DFT results

PBEsol predicts that YFe₂Si₃ in No. 164 has a bulk modulus B of 149 GPa.

r2SCAN gives a dilute Cu solute in Be4TaN4 in P63/mmc a solution energy of Cu relative to its pure element of -0.33 eV, a Cu dissolution enthalpy under solute-saturated conditions of -0.33 eV, a lattice volume change per dissolved copper atom of 9.3 Å3 and an enthalpy of solution at saturation relative to that from the pure element of 0.00 eV.